At the PBE level, Co1 Cu2 Ni2 (#160) (+1% biaxial strain in the (0001) plane) shows a lattice parameter a of 2.533 Å, a c lattice constant of 30.88 Å, a crystallographic density Dx of 8.809 g cm⁻³, a nearest-neighbor distance averaged over all atoms of 2.495 Å, a shortest center-to-vertex distance in the Ni coordination polyhedron of 2.455 Å and a longest Ni bond length in the first coordination shell of 2.533 Å.